Computed values

GGA-PBEsol predicts that NiAs-type scandium monotelluride has a bulk modulus of 71 GPa.
r²SCAN predicts that Hf₃AsN [Cmcm, #63] has an energy of formation of -1.33 eV/atom.
r2SCAN+rVV10 gives Ga₂SnTe [I4̄2d, #122] a lattice thermal conductivity in its best direction at 300 K by the Boltzmann equation in r2SCAN of 9.73 W/(m K).
PET-MAD, anharmonic (SCPH), static frequency at 300 K, on a structure that the potential relaxed and DFT didn't gives BaAg₄Ge₂ [R3̄m, #166] (temperature: 300) a static frequency of the lowest optical mode at Γ at 300 K by SCPH in a learned potential of 56 cm⁻¹.
HSE gives CaZn₂Te₃ [Cc, #9] a theoretical least direct gap of 2.45 eV and a theoretical band gap with spin-orbit coupling of 2.23 eV.
linear response in r2SCAN gives ZrW7 [P4/mmm] an electron-phonon coupling λ of 0.22.
r2SCAN+rVV10 predicts that Mn₃Fe (110) [Pmmm, #47] has a work function of 4.64 eV.
Boltzmann equation in r2SCAN predicts that Suzuki-type Li₆MgBr₈ [Fm3̄m, #225] has a mean width of the phonons, as a share of their frequency, at 300 K by the Boltzmann equation in r2SCAN of 24.69 %.
r2SCAN+U, with HSE06's ε∞ gives CaLaFeTaO6 [Pc] a highest vibration at Γ, with the longitudinal shift of 765 cm⁻¹.
HSE predicts that ordered Sc₀.₂₅Al₀.₇₅N [Cm, #8] has a theoretical least direct gap of 5.09 eV.
r²SCAN gives TiNi₃Al₂ [P3̄m1, #164] (spin-orbit: if heavy) a logarithmic mean energy of the phonons that couple of 17.7 meV and a product of λ and the phonons' mean square energy in r2SCAN, with any correction for spin-orbit coupling of 83 meV².
vdW-DF-cx gives Ti3IrO [Cmcm] a density of 8.86 g/cm³, an energy above competing phases of -5 meV/atom and a states at Fermi level of 0.72 per eV per atom.